First-principles data

crystal & symmetry & system & theory & VBM depth below vacuum [eV] \\
\hline
triclinic Te$_2$O$_3$F$_2$ & P$\bar{1}$ & (01$\bar{1}$) face, top layer O, then TeF, from the bulk band edges & r²SCAN+rVV10 & 7.0 \\